DFT results

1. 4H-SiC, Ga-on-Si substitution (Ga(Si)), Wyckoff 2b site, 4-fold coordinated by C, mean neighbour distance 1.89 Å: HSE distance from the Ga atom to its nearest neighbour, C (charge 0) 1.98 Å, displacement of the Ga atom from the lattice site (charge 0) 0.02 Å, distance from the Ga atom to its nearest neighbour, C (charge -1) 2.00 Å, displacement of the Ga atom from the lattice site (charge -1) 0.01 Å